First-principles data

Q: What does DD-r2SCANH give for Pb2SnI6 [C2/m]?
A: The calculated smallest direct gap is 3.128 eV.

Q: What does DFT-PBEsol give for cubic titanium germanide (Ti<sub>7</sub>Ge) [Pm-3] (in the unit cell of V<sub>7</sub>Ge)?
A: The mean distance to the nearest neighbour is 2.391 Å and the mean distance from the Ti site to its first shell of neighbours is 2.723 Å.

Task: estimate the DFT (r2SCAN) result for Ti4N [Pm-3m].
Answer: volume 14.4 Å³ per atom

Task: estimate the PBEsol+DMFT result for tetragonal zirconium tantalum vanadium germanide (ZrTaV<sub>2</sub>Ge<sub>2</sub>) [P4mm].
Answer: largest lasting moment of a d shell in the paramagnet 0.131 μB, largest instantaneous moment of a d shell 1.825 μB and mass enhancement of the quasiparticles 1.133

Q: What does hybrid DFT (HSE06) give for tetragonal Mn-Co-Ni compound Mn<sub>2</sub>CoNi [I-4m2]?
A: The calculated band gap is 0.00 eV.

Task: estimate the DFT (r2SCAN) result for orthorhombic iridium tungsten oxide (Ir<sub>3</sub>WO<sub>8</sub>) [Immm].
Answer: volume 10.9 Å³ per atom

Task: estimate the hybrid DFT (HSE06) result for tetragonal hafnium silicide (Hf<sub>2</sub>Si) [I4/mcm] (uniaxial strain ε = -2% along [110]) (remark: without LO-TO splitting).
Answer: highest zone-center phonon frequency 361 cm⁻¹

Task: estimate the DFT-PBEsol result for tetragonal lithium manganese bromide (LiMnBr<sub>4</sub>) [I-4].
Answer: mean electron effective mass 1.60 electron masses

Q: What does DFT (r2SCAN) give for BaIrRhC2 [I-4m2] (on the lattice of BaIrRhB2) (remark: doubtful)?
A: The resistivity times mean free path, ρλ (along c) is 30.47 10⁻¹⁶ Ω m².

Task: estimate the HSE06+D3 result for PbCdBr2I2 [C2/m] (+3.38% shear strain between [010] and [001]).
Answer: mean distance to the nearest neighbour 2.918 Å, shortest distance from I to its first shell of neighbours 2.979 Å and longest distance from I to its first shell of neighbours 3.234 Å

Task: estimate the hybrid DFT (HSE06) result for tetragonal V-Nb-Ru compound V<sub>3</sub>NbRu<sub>2</sub> [P4/mmm] (remark: doubtful: it includes the strain energy of another functional's geometry).
Answer: formation energy -0.31 eV per atom

Q: What does PET-OMat-S (machine-learned potential) give for monoclinic ordered Sn<sub>0.875</sub>Ge<sub>0.125</sub> [Cm] (at 4 GPa)?
A: The lowest optical phonon at the zone centre (negative if imaginary) is 21.05 cm⁻¹.

Task: estimate the LAK result for hexagonal tantalum ruthenium carbide (TaRuC) [P-62m] (in the unit cell of ZrRuC).
Answer: density of states within about 0.2 eV of the Fermi level 0.543 states/eV per atom

Task: estimate the hybrid DFT (HSE06) result for orthorhombic FLuSe [Cmcm] (remark: doubtful: it includes the strain energy of another functional's geometry).
Answer: formation energy -3.01 eV per atom

Q: What does DFT (r2SCAN) give for rhombohedral ordered Sn<sub>0.375</sub>Si<sub>0.625</sub> [R3m]?
A: The formation energy is 0.21 eV per atom.

Task: estimate the DFT-PBEsol result for orthorhombic titanium gallium silicide (TiGaSi) [Cmcm] (at 3 GPa).
Answer: lowest optical phonon at the zone centre (negative if imaginary) 114.8 cm⁻¹